First-principles data

- rhombohedral RbNaTlSb (R3m): r²SCAN shifted to the HSE06 gap with spin–orbit coupling computed energy difference ΔE (absorption onset minus band gap) 0.34 eV, direct-transition absorption onset at α = 10 × 10⁴ cm⁻¹ 1.25 eV, absorption coefficient at 589 nm from direct transitions 33 per μm, η_max of an ideal 0.5 μm thick solar cell (direct transitions only) 16.5 %
- LiBa2AsO (P21/m): r²SCAN+rVV10 shifted to the HSE06 gap computed energy difference ΔE (absorption onset minus band gap) 0.08 eV, direct-transition absorption onset at α = 10 × 10⁴ cm⁻¹ 2.56 eV, absorption coefficient at 589 nm from direct transitions 3.6 per μm, η_max of an ideal 0.5 μm thick solar cell (direct transitions only) 27.5 %
- LaAgZnAs2 (P3m1): r²SCAN shifted to the HSE06 gap computed energy difference ΔE (absorption onset minus band gap) 0.09 eV, direct-transition absorption onset at α = 10 × 10⁴ cm⁻¹ 1.65 eV, absorption coefficient at 589 nm from direct transitions 45 per μm, η_max of an ideal 0.5 μm thick solar cell (direct transitions only) 23.9 %
- C17H11NO (Pc): r²SCAN+rVV10 shifted to the HSE06 gap computed energy difference ΔE (absorption onset minus band gap) 0.03 eV, direct-transition absorption onset at α = 10 × 10⁴ cm⁻¹ 2.42 eV, absorption coefficient at 589 nm from direct transitions 0.00 per μm, η_max of an ideal 0.5 μm thick solar cell (direct transitions only) 13.6 %